Computed values

compound; system; method; remark; result
gaseous HfCpMe3; name: (cyclopentadienyl)trimethylhafnium; binary-encounter-Bethe (BEB) theory on G0W0 levels//ωB97X-D3(BJ); not checked against measurements; "total electron-impact ionization cross section at the peak 27.3 Å²; electron energy at the ionization cross section maximum 69 eV"
gaseous NMe2; name: dimethylaminyl radical; binary-encounter-Bethe (BEB) theory on G0W0 levels//ωB97X-D3(BJ); this method missed its lab check; total electron-impact ionization cross section at the peak 8.24 Å²
gaseous SnMe3(NHMe); name: trimethyl(methylamido)tin; binary-encounter-Bethe (BEB) theory on G0W0 levels//ωB97X-D3(BJ); this method missed its lab check; total electron-impact ionization cross section at the peak 20.0 Å²
gaseous As(NMe2)2; name: bis(dimethylamido)arsenic; binary-encounter-Bethe (BEB) theory on G0W0 levels//ωB97X-D3(BJ); this method missed its lab check; total electron-impact ionization cross section at the peak 21.9 Å²
gaseous InBr3(thf); name: tribromo(tetrahydrofuran)indium; binary-encounter-Bethe (BEB) theory on Hartree-Fock orbitals with an ωB97M-V threshold; this method missed its lab check; total electron-impact ionization cross section at the peak 26.0 Å²
gaseous Ir(Me-amd)(CO); name: carbonyl(N,N'-dimethylacetamidinato)iridium; binary-encounter-Bethe (BEB) theory on G0W0 levels//ωB97X-D3(BJ); not checked against measurements; "total electron-impact ionization cross section at the peak 27.4 Å²; electron energy at the ionization cross section maximum 74 eV"
gaseous SiMe(NCO); name: (isocyanato)(methyl)silicon; binary-encounter-Bethe (BEB) theory on G0W0 levels//ωB97X-D3(BJ); this method missed its lab check; total electron-impact ionization cross section at the peak 11.2 Å²
gaseous TeOCl; name: chlorooxotellurium; binary-encounter-Bethe (BEB) theory on Hartree-Fock orbitals with an ωB97M-V threshold; this method missed its lab check; total electron-impact ionization cross section at the peak 8.54 Å²
gaseous InCp3; name: tris(cyclopentadienyl)indium; binary-encounter-Bethe (BEB) theory on G0W0 levels//ωB97X-D3(BJ); this method missed its lab check; total electron-impact ionization cross section at the peak 41.8 Å²
gaseous ZrCl3(hmds); name: (bis(trimethylsilyl)amido)trichlorozirconium; binary-encounter-Bethe (BEB) theory on G0W0 levels//ωB97X-D3(BJ); not checked against measurements; "total electron-impact ionization cross section at the peak 42.2 Å²; electron energy at the ionization cross section maximum 70 eV"
gaseous CrO2; name: chromium dioxide; binary-encounter-Bethe (BEB) theory on G0W0 levels//ωB97X-D3(BJ); not checked against measurements; "total electron-impact ionization cross section at the peak 7.15 Å²; electron energy at the ionization cross section maximum 96 eV"
gaseous GeMe3(NHMe); name: trimethyl(methylamino)germane; binary-encounter-Bethe (BEB) theory on G0W0 levels//ωB97X-D3(BJ); this method missed its lab check; total electron-impact ionization cross section at the peak 19.3 Å²
gaseous nHexNH2; name: hexylamine; binary-encounter-Bethe (BEB) theory on G0W0 levels//ωB97X-D3(BJ); this method missed its lab check; total electron-impact ionization cross section at the peak 20.4 Å²
gaseous Si(nPr)F2; name: difluoro(propyl)silicon; binary-encounter-Bethe (BEB) theory on G0W0 levels//ωB97X-D3(BJ); this method missed its lab check; total electron-impact ionization cross section at the peak 13.4 Å²
gaseous Ta(O)H; name: hydridooxotantalum; binary-encounter-Bethe (BEB) theory on G0W0 levels//ωB97X-D3(BJ); "not checked against measurements; a ground state's spin is unsure"; "total electron-impact ionization cross section at the peak 7.88 Å²; electron energy at the ionization cross section maximum 68 eV"
gaseous ICl2; name: iodine dichloride; binary-encounter-Bethe (BEB) theory on G0W0 levels//ωB97X-D3(BJ); this method missed its lab check; total electron-impact ionization cross section at the peak 12.3 Å²